Calculated properties

When aqueous Si–O bond cleavage by H2O, assisted by H3PO4, in the low-k organosilicate model cluster Si(CH3)(OH)2-OSiH3 (1 M etchant, 3 more waters treated explicitly, associative channel) is calculated with r²SCAN-D4/SMD//B3LYP-D4 (remark: this method missed its lab check), the ΔG_RC relative to isolated reactants (T = 25 °C) is 9.4 kJ mol⁻¹, the ΔG of TS1 for Si-O bond formation at 25 °C with respect to the separate reactants is 79.5 kJ mol⁻¹, the Gibbs free energy of the intermediate (adduct) relative to the separated reactants at 25 °C is 77.5 kJ mol⁻¹, the Gibbs free energy ΔG at 25 °C of the second transition state, involving cleavage of the Si–O bond and 2 hydrogen transfers, referenced to infinitely separated reactants is 88.9 kJ mol⁻¹ and the free energy of the product complex with respect to the isolated reactants at 25 °C is 29.0 kJ mol⁻¹.

When the reaction Sn* + 4 F* + 3 Hacac(g) → Sn vacancy + SnF(acac)3(g) + 3 HF(g) at a top Sn atom (originally bonded to 6 F) on SnF4(001) surface (periodic surface cell, 1.65 nm² in area) is calculated with r²SCAN+rVV10 (remark: this method missed its lab check on which materials etch), the overall reaction energy per atom removed is 4.20 eV.

When O-site As (AsO) in quartz (silica) (space group P3_221) (charge +1, atom: As with 2 Si at 2.32 to 2.34 Å and 4 O at 2.64 to 2.96 Å, part of the defect) is calculated with HSE06 ΔSCF on r²SCAN geometries (remark: such values missed their lab check; the ground state's spin is unsure), the As 3d core-level shift with respect to As_Si in the +1 charge state is -3.14 eV.

We ran HSE06 on r²SCAN+rVV10 geometries on lanthanum-doped wurtzite GaN (8.33% of cation sites) ((0001) film, +3% biaxial strain, Ga44La4N48 SQS cell, homogeneous polarization switching via the h-BN-like structure) (remark: not checked against measurements) and found that its polarization switching barrier is 398.1 meV per formula unit.

We ran scalar-relativistic ωB97M-V on an isolated pair of neutral Li and Cu atoms (lowest electronic state found, head-on collision, by centre-of-mass energy) (remark: not checked against measurements) and found that its distance of closest approach at 1 eV is 1.447 Å, its distance of closest approach at 3 eV is 1.304 Å, its distance of closest approach at 10 eV is 1.067 Å, its distance of closest approach at 30 eV is 0.844 Å, its distance of closest approach at 100 eV is 0.618 Å and its distance of closest approach at 300 eV is 0.4234 Å.

When OBO adsorbed on Ir(111) is calculated with RPBE//rev-vdW-DF2 (remark: the same calculation in rev-vdW-DF2 missed its lab check), the formation energy (gas-phase references: H2O, BH3, H2) is -1.38 eV.

We ran r²SCAN ΔSCF on r²SCAN+rVV10 geometries on a surface W atom (bonded to 10 W, and to 2 C and Ru of the adsorbate; 0.1 Å above the adsorbate-free surface's top heavy atom) beside intact adsorbed Ru(EtCp)2 on clean W(110) (areal coverage of 0.88 per square nanometer) (remark: its lab check passed, but had no case like this; partly dissociated, with a bond stretched by over 18%) and found that its binding energy E_b of the tungsten 4f7/2 level with respect to the Fermi energy after calibration to one experimental line is 31.41 eV, its W 4f7/2 core-level shift with respect to the substrate line is 0.02 eV, its initial-state term of ΔE_B(W 4f7/2) relative to the substrate line is 0.17 eV and its W 4f7/2 final-state shift vs. the substrate line is -0.15 eV.

When an O atom (bonded to 2 Si at 1.62 to 1.65 Å with an angle of 166°; 3.3 Å from the defect's centre; 0.6 Å into the amorphous Si4O5N2 from the interface) at a Si dangling bond (backed by three Si, a centre of the Pb family) with added F (charge 0; 0.9 Å into the Si from the interface) in a stack of (001)Si/Si4O5N2 structure is calculated with PBEsol ΔSCF on HSE06 geometries (remark: atoms' shifts narrowly missed their lab check; one small model of the interface), the ΔBE(O 1s) vs. the interior mean of defect-free amorphous Si4O5N2 is -0.82 eV, the initial-state contribution to the O 1s core-level shift relative to the mean line position inside defect-free amorphous Si4O5N2 is -0.03 eV and the final-state relaxation component of the oxygen 1s photoemission shift from the average line inside the amorphous Si4O5N2 before the defect is introduced is -0.79 eV.

When a polar o-phase (Pca21) Hf0.5Zr0.5O2 (001) film with 6 layers of metal ions and vacuum on both sides (1 O²⁻ per 53 Å² in excess on the positive surface with an equal deficit on the negative surface, 1×2 cell, Hf and Zr occupying alternate planes, polar along c) is calculated with r²SCAN+rVV10 (remark: not checked against measurements; it may have no barrier to the lower form; only metastable), the mean bond distance from O to its 2 nearest-neighbor cations at the surface the polarization points away from is 1.97 Å, the mean QTAIM charge of O coordinated by 2 cations at the negative-polarization surface is -1.23 e, the mean bond distance from O to its 3 nearest-neighbor cations at the surface the polarization points away from is 2.15 Å, the mean QTAIM charge of O coordinated by 3 cations at the negative-polarization surface is -1.35 e, the mean bond distance from O to its 4 nearest-neighbor cations at the surface the polarization points away from is 2.28 Å and the mean QTAIM charge of O coordinated by 4 cations at the negative-polarization surface is -1.35 e.

When Si on Ga's site next to a vacancy of N in wurtzite GaN (space group P63mc) (net spin 0 μB at charge +2 and 1 μB at charge +1) is calculated with HISS (remark: the pair isn't bound at some charges; such values missed their lab check), the FWHM at 0 K of the luminescence from electron capture by a centre of charge +2 is 0.39 eV and the PL FWHM (0 K, hole capture, initial charge +1) is 0.40 eV.

We ran HSE06 ΔSCF on an Al atom (bonded to 5 O at 1.83 to 1.95 Å; 4.4 Å from the defect's centre; 1.0 Å into the amorphous Al2O3 from the interface) at interstitial H (charge +1; 2.2 Å into the amorphous Al2O3 from the interface) in a stack of amorphous ZrO2 on amorphous Al2O3 (remark: atoms' shifts narrowly missed their lab check; one small model of the interface; includes a wider rearrangement of the stack; the frozen core made Al's shifts 12% off in test molecules) and found that its ΔBE(Al 2p) vs. the interior mean of defect-free amorphous Al2O3 is 0.42 eV.

When beryllium-substituted bulk GaN in the graphite-like hexagonal phase (sheets held planar, 18.8% of cations substituted, compensated by removing 6.25% of the nitrogen) (unstressed, disorder represented by a single Ga39Be9N45 quasirandom cell) is calculated with DFT-r2SCAN (remark: not checked against measurements), the energy difference from the wurtzite phase, E − E_wurtzite is 414.8 meV per formula unit.

When Rh_4/O-TiN(111) (full O layer on the next N sites) (lowest total energy among the structures sampled, no cluster-surface reaction) is calculated with r²SCAN+rVV10 (remark: this method missed its lab check; rests on an intact structure that is metastable against reacting with the surface; an idealized termination), the average adatom–adatom binding energy per atom of the cluster, isolated-adatom reference (positive = attractive) is 0.82 eV, the energy to remove one atom from the cluster as an isolated adatom is 1.62 eV, the formation energy per atom relative to the bulk metal is 2.64 eV, the average binding energy per atom of the supported cluster, free-atom reference (positive = bound) is 3.15 eV and the fragmentation energy, N → 2 + 2 atoms, both fragments adsorbed is 2.50 eV.

When an Sb atom dissolved interstitially in amorphous Ta2N (relaxed from the largest voids, site-averaged) is calculated with DFT-r2SCAN (remark: a learned potential made the glass), the Bader charge of Sb at rest is -0.99 e, the volume enclosed by the zero-flux surfaces around Sb at its equilibrium site is 23.8 Å3, the m_Sb at the local minimum is 0.0 μB and the minimum interatomic distance to Sb at its resting site is 2.66 Å.

When P42/nmc-phase HfO2 with 3.12% O-site vacancies left uncompensated (in-plane lattice fixed to that of the (001)-oriented polar phase under 0% biaxial strain, own lowest-energy orientation, Hf32O62 supercell) is calculated with HSE06 on r²SCAN+rVV10 geometries (remark: the same calculation in r2SCAN+rVV10 missed its lab check), the relative energy (polar Pca2_1 film = 0) is 73.1 meV per formula unit.

When an O atom (bonded to 2 Ga and 2 Zn; 2.86 Å from the defect) at an O vacancy holding two H (charge +2; as one H on metal and a hydroxyl; the missing O was bonded to 1 In, 2 Ga and 1 Zn; nearest metals Ga at 1.7 Å, Ga at 2.2 Å, In at 2.4 Å, Zn at 2.5 Å and Zn at 3.6 Å) in amorphous In-Ga-Zn oxide (In:Ga:Zn = 1:2:1) is calculated with HSE06 on r²SCAN geometries (remark: such values missed their lab check; a learned potential made the glass), the ¹⁷O quadrupole coupling C_Q (eQV_zz/h) is 3.55 MHz.

When CH3CNCH* dissociation to CH3CNC* + H* on Ni-terminated δ-Ni2Si(100) (cell axes ordered b < a < c) is calculated with RPBE//rev-vdW-DF2, the forward activation barrier from the adsorbed reactant is 0.74 eV.

When the dissociation of adsorbed CCCCC into adsorbed CCC and C2 on the Si-terminated Mo3Si(110) surface is calculated with RPBE//rev-vdW-DF2 (remark: the barrier may be far too high, as the path may not begin at the reactant's lowest pose), the forward activation barrier from the adsorbed reactant is 1.51 eV.

We ran PBEsol + defect scattering theory on off-center Co on the Zr site in zirconium disilicide (ZrSi2) (space group Cmcm) (remark: not checked against measurements) and found that its Δρ_0,avg/c in the dilute limit is 77.8 μΩ cm per at.%.

When Cl-doped Pt(111) (one substitutional dopant, site 2.3 Å below the surface) is calculated with rev-vdW-DF2, the h_Cl above the clean-surface top atomic plane is -2.39 Å, the deviation of the chlorine atom from the regular lattice position is 0.57 Å, the r(Cl–nearest Pt) is 2.46 Å, the Bader charge on Cl is -0.20 e and the maximum atomic displacement d_max in the host is 0.16 Å.

When an In atom (with a share of the trapped electrons; neighbours O at 2.12, 2.16, 2.29 and 2.36 Å; nearest metal Zn at 2.80 Å; 4.91 Å from the defect) at an O vacancy holding one H (charge -1; as H on metal; the missing O was bonded to 4 Zn; nearest metals Zn at 1.9 Å, Zn at 2.1 Å, Zn at 2.1 Å, Zn at 2.8 Å and Zn at 3.0 Å) in amorphous In-Ga-Zn-O (In:Ga:Zn = 1:1:4) is calculated with DFT-r2SCAN (remark: a learned potential made the glass; it may ionize in a larger cell; metals trap two of the electrons, and in HSE06 such forms are almost never as stable as charge +1), the number of s electrons gained within the atom's sphere on introducing the defect is 0.13.

We ran PBE0-D3(BJ)/SMD//B3LYP-D4 on the oxidation of the Ge–Sn bond in the GeSn cluster model GeH2(OH)-SnH3 by HO2⁻ in water (oxidation by a one-step mechanism, 1 mol dm⁻³ etchant, 3 explicit water molecules added) (remark: this method missed its lab check) and found that its Δ‡G at 25 °C (greatest increase from the reactants or any preceding local minimum) is 55.1 kJ mol⁻¹ and its log10 of the Eyring rate constant per bond (s⁻¹) at 25 °C and 1 M etchant is 3.1.

We ran DFT-HSE06 on O-site S (SO) in bixbyite indium oxide (space group Ia-3) (spin-1/2 center with charge +3 and roughly C1 symmetry) (remark: this charge is never the stable one) and found that its total spin population on the In atoms is 0.01 electrons, its total spin population on the O atoms is 0.54 electrons and its total spin population on the S atoms is 0.45 electrons.

When pyridine adsorbed on hydroxylated monoclinic HfO2(001), with 7.6 bridging OH per nm² (associative (non-dissociative) adsorption at 0.95 nm⁻²) is calculated with HSE06-D3//r²SCAN+rVV10 (remark: not checked against measurements), the ΔE_ads (negative means binding) is -1.13 eV.

We ran r²SCAN+rVV10//rev-vdW-DF2 on the RhF dissociation step (RhF(a) → Rh(a) + F(a)) on Rh(111) with an existing boron adlayer of 23.8 atoms/nm² (slab area 1.01 × 10⁻¹⁴ cm² per cell) (remark: the same calculation in rev-vdW-DF2 missed its lab check on clean surfaces' barriers; the layer has a lower arrangement that the search missed; the saddle has no imaginary mode on a rigid slab; the surface itself rearranges; counts from the reactant's rearranged layer; the slab's lower magnetic state isn't used) and found that its ΔE_TS relative to the clean surface (gas-phase reference for both) is -2.48 eV.

When a Ga atom (bonded to 4 O at 1.81 to 1.89 Å) (the lower in coupling of 2 such) in amorphous In-Ga-Zn-O (In:Ga:Zn = 1:1:2) (pristine, quenched model 1) is calculated with DFT-r2SCAN (remark: such values missed their lab check; a learned potential made the glass), the C_Q(⁷¹Ga) is 14.0 MHz and the electric-field-gradient (EFG) asymmetry η is 0.68.

We ran HISS on interstitial C in wurtzite AlN (space group P63mc) (net spin 1 μB at charge +1 and 2 μB at charge 0) (remark: the spin is unsure; such barriers missed their lab check, and real ones can be far lower) and found that its classical barrier for electron capture at charge state +1 (configuration-coordinate diagram) is 2.21 eV, its Marcus electron-capture barrier, q = +1 is 1.09 eV, its classical barrier for hole capture at charge state 0 (configuration-coordinate diagram) is 1.04 eV and its Marcus activation energy for hole capture by the defect in charge state 0 is 0.99 eV.

We ran PBE0-D3(BJ)/SMD//B3LYP-D4 with 12 explicit outer waters on the ligand-exchange equilibrium [Si(OH)4] + C6H6O ⇌ [Si(C6H5O)(OH)3] + H2O in water (ligand, in any protonation state: phenolate) (remark: not checked against measurements, and ωB97M-V/SMD's mean absolute error on binding constants is 1.8 log units) and found that its log K at 25 °C is -2.4.

When the reaction [C4H9S]* + HfCp(OMe)3 → OMe* + [C4H9S]Hf(C5H5)(OMe)2 (HfCp(OMe)3 = (cyclopentadienyl)trimethoxohafnium) at a full inhibitor layer of butanethiol (bound by BuSH → C4H9S* + ½ H2; 5.7 per nm²) on clean Ru(0001) (lateral cell area 1.57 nm², under 10 Pa of gas) is calculated with transition-state theory on r²SCAN+rVV10 (remark: not checked against measurements; from a constrained structure, not a true saddle; with estimated vibrations), the log10(A / s⁻¹) for the reaction from the adsorbed state at 250 °C is 8.4 and the log10 of the first-order rate constant for reaction of the adsorbed species, in s⁻¹, at 250 °C is -50.8.

When an In atom (neighbours O at 2.02, 2.08, 2.29 and 2.53 Å; nearest metal Zn at 3.23 Å; 2.04 Å from the defect) with the most spin in its sphere at an O vacancy (charge +1; the missing O was bonded to 2 In and 1 Zn; nearest metals In at 2.0 Å, In at 2.1 Å, Zn at 2.1 Å, Ga at 2.9 Å and Zn at 3.4 Å) in amorphous phase of InGaZnO4 (3 K/ps quench) is calculated with DFT-r2SCAN (remark: not checked against measurements; a learned potential made the glass; this method's Ga and In couplings were 30 to 70% too small in two measured radicals; the isotropic part lacks core polarization; this form is never the stable one in HSE06), the a_iso(¹¹⁵In) is 3284 MHz, the smallest-magnitude principal value of the ¹¹⁵In hyperfine tensor is 3221 MHz, the ¹¹⁵In A-tensor principal value (middle by absolute value) is 3224 MHz and the ¹¹⁵In A-tensor principal value (largest by absolute value) is 3405 MHz.

We ran HSE06-D3(BJ)//r²SCAN+rVV10 on the reaction [C4H11N]* + MoO2Cl2 → [C4H11N]·MoO2Cl2 at a full inhibitor layer of butylamine (bound by BuNH2 → C4H11N*; 1.7 per nm²), less one molecule per cell, on amorphous Si3N4 with 4.3 NH2 and 4.3 NH per nm² (1.16 nm² cell) (remark: not checked against measurements; its edge-sharing tetrahedra may be unusually reactive; one patch of a glass that a learned potential made; the reference layer relaxed to a lower form; the slab has a lower form) and found that its ΔE_TS (vs. separated reactants) is 0.28 eV, its E_a from the adsorbed state is 2.15 eV, its ΔE_rxn (separated reactants → adsorbed products) is -0.33 eV and its ΔE, separated reactants → separated products is 0.86 eV.

We ran DFT-PBEsol on a step running parallel to [010] on Al-terminated (100) terraces of ruthenium aluminide (RuAl) (space group Pm-3m) (vicinal (401), terrace width = 11.9 Å, step height = 1 layer, unreconstructed, minimum-energy edge termination (PBEsol, midpoint μ), CN_min = 6 (Al), Al excess vs bulk + terraces = 0.5 atoms/period, site: Al with CN = 6, r_cut = 3.09 Å) and found that its z − z_bulk (z along the outward normal of the vicinal surface) is -0.14 Å and its average bond length change relative to bulk is -2.0 %.